Computed values

| Crystal | Symmetry | Case | Functional | Result |
|---|---|---|---|---|
| HfCoSi | Pnma | (010) surface, 7.6 Å film | DFT-r2SCAN | electron work function 4.42 eV |
| Ti2C | P-3m1 | (11-20) surface, 9.1 Å film | r²SCAN+rVV10 | surface energy 3.02 J/m^2 |
| Ge3Si11 | Cm | V_{Si}^× (site 2 of 11), cell size N_atoms = 28 | DFT-PBEsol | average outward displacement of the defect's nearest neighbors -0.290 Å; displacement d_max of the most displaced host atom 0.401 Å |
| AcLaS4 (010) surface | Cm | 12.9 Å thick | PET-OMat-S (machine-learned potential) | surface energy 0.51 J/m^2 |